DFT results

* gas-phase reaction Be(NEtMe)2 → Be(NEtMe) + NEtMe: PBE0-D3(BJ) Be-N bond distance to the departing ligand in the reactant complex 1.511 Å, total Wiberg-Mayer bond order to the leaving ligand 0.51, relaxed force constant (1/compliance constant) of the scissile bond 427 N/m, QTAIM charge of the leaving ligand in the reactant -0.84 e, De (frozen fragment geometries) 424 kJ/mol